{"compound": "ordered V3Sn0.75Si0.25", "space_group": "Pmmm", "system": "119Sn Mössbauer spectrum", "method": "DFT-r2SCAN", "mean isomer shift against CaSnO3 or SnO2 [mm/s]": 1.45}
{"compound": "AuSn3Te2 (gold tin telluride)", "space_group": "I4/mmm", "system": "119Sn Mössbauer spectrum", "method": "r2SCAN+rVV10", "mean isomer shift against CaSnO3 or SnO2 [mm/s]": 2.98}
{"compound": "Sr2Cu3InSn4 intermetallic", "space_group": "P-4m2", "system": "119Sn Mössbauer spectrum", "method": "DFT-r2SCAN", "mean isomer shift against CaSnO3 or SnO2 [mm/s]": 1.94}
{"compound": "Y3ZnSn3 intermetallic", "space_group": "C2/m", "system": "119Sn Mössbauer spectrum", "method": "DFT-r2SCAN", "mean isomer shift against CaSnO3 or SnO2 [mm/s]": 1.86}
{"compound": "Sn5Bi", "space_group": "P6/mmm", "system": "119Sn Mössbauer spectrum", "method": "DFT-r2SCAN", "mean isomer shift against CaSnO3 or SnO2 [mm/s]": 2.65}
{"compound": "TiFe6Sn6", "space_group": "P6/mmm", "system": "119Sn Mössbauer spectrum", "method": "DFT-r2SCAN", "mean isomer shift against CaSnO3 or SnO2 [mm/s]": 1.74}
{"compound": "Ca2IrPd3Sn4 intermetallic", "space_group": "P-4m2", "system": "119Sn Mössbauer spectrum", "method": "DFT-r2SCAN", "mean isomer shift against CaSnO3 or SnO2 [mm/s]": 1.74}
{"compound": "Pd3Sn2Ge", "space_group": "P21/m", "system": "119Sn Mössbauer spectrum", "method": "DFT-r2SCAN", "mean isomer shift against CaSnO3 or SnO2 [mm/s]": 2.03}
{"compound": "Ca7Pt4Sn13 intermetallic", "space_group": "P4/m", "system": "119Sn Mössbauer spectrum", "method": "DFT-r2SCAN", "mean isomer shift against CaSnO3 or SnO2 [mm/s]": 2.00}
{"compound": "Sn2GeF6", "space_group": "P-1", "system": "119Sn Mössbauer spectrum", "method": "DFT-r2SCAN", "mean isomer shift against CaSnO3 or SnO2 [mm/s]": 3.56}
{"compound": "SrNi6Sn6 intermetallic", "space_group": "Immm", "system": "119Sn Mössbauer spectrum", "method": "DFT-r2SCAN", "mean isomer shift against CaSnO3 or SnO2 [mm/s]": 1.80}
{"compound": "Sr6Sn5N2 (strontium tin nitride)", "space_group": "Pmmn", "system": "119Sn Mössbauer spectrum", "method": "DFT-r2SCAN", "mean isomer shift against CaSnO3 or SnO2 [mm/s]": 1.96}
{"compound": "ordered Sn2.5Ge0.5Sb2", "space_group": "I4/mmm", "system": "119Sn Mössbauer spectrum", "method": "r2SCAN+rVV10", "mean isomer shift against CaSnO3 or SnO2 [mm/s]": 2.48}
{"compound": "Y11Sn10", "space_group": "I4/mmm", "system": "119Sn Mössbauer spectrum", "method": "DFT-r2SCAN", "mean isomer shift against CaSnO3 or SnO2 [mm/s]": 1.88}
{"compound": "Sn7Te10", "space_group": "R-3m", "system": "119Sn Mössbauer spectrum", "method": "r2SCAN+rVV10", "mean isomer shift against CaSnO3 or SnO2 [mm/s]": 2.69}
{"compound": "Sr3Ag2Sn4", "space_group": "C2/m", "system": "119Sn Mössbauer spectrum", "method": "DFT-r2SCAN", "mean isomer shift against CaSnO3 or SnO2 [mm/s]": 2.04}
{"compound": "CaSn4 intermetallic", "space_group": "Imma", "system": "119Sn Mössbauer spectrum", "method": "DFT-r2SCAN", "mean isomer shift against CaSnO3 or SnO2 [mm/s]": 2.56}
{"compound": "Sr2Ir4ZnSn3", "space_group": "P-4m2", "system": "119Sn Mössbauer spectrum", "method": "DFT-r2SCAN", "mean isomer shift against CaSnO3 or SnO2 [mm/s]": 1.56}
{"compound": "Pd2AlSn4 intermetallic", "space_group": "R-3m", "system": "119Sn Mössbauer spectrum", "method": "DFT-r2SCAN", "mean isomer shift against CaSnO3 or SnO2 [mm/s]": 2.17}
{"compound": "La3Sn4 intermetallic", "space_group": "Cmcm", "system": "119Sn Mössbauer spectrum", "method": "DFT-r2SCAN", "mean isomer shift against CaSnO3 or SnO2 [mm/s]": 2.10}
{"compound": "CdSn4(PO4)6", "space_group": "R-3", "system": "119Sn Mössbauer spectrum", "method": "DFT-r2SCAN", "mean isomer shift against CaSnO3 or SnO2 [mm/s]": -0.29}
{"compound": "Fe3TiSn2(PO4)6", "space_group": "R3", "system": "119Sn Mössbauer spectrum", "method": "DFT-r2SCAN", "mean isomer shift against CaSnO3 or SnO2 [mm/s]": 3.38}
{"compound": "YScSn2", "space_group": "Pmc21", "system": "119Sn Mössbauer spectrum", "method": "DFT-r2SCAN", "mean isomer shift against CaSnO3 or SnO2 [mm/s]": 1.88}
{"compound": "Ba2Pd4AuSn3", "space_group": "P-4m2", "system": "119Sn Mössbauer spectrum", "method": "DFT-r2SCAN", "mean isomer shift against CaSnO3 or SnO2 [mm/s]": 1.96}